Compound  Space group  Functional  Result
CdSnI3Br  Cm  rev-vdW-DF2  mean distance from Br to its 3 nearest neighbours 2.934 Å; mean distance from I to its 3 nearest neighbours 3.103 Å
monoclinic Ca<sub>4</sub>IBr<sub>7</sub>  Cm  DFT (r2SCAN)  mean distance from Br to its 3 nearest neighbours 2.915 Å; mean distance from I to its 3 nearest neighbours 3.095 Å
MgZnBr3Cl  P-1  PBE+D3(BJ)  mean distance from Br to its 3 nearest neighbours 2.635 Å